Simulation summary

Q: What does r2SCAN+rVV10 give for Rb3PmTb2Te6 in C2/m?
A: The E_f is -1.66 eV/atom.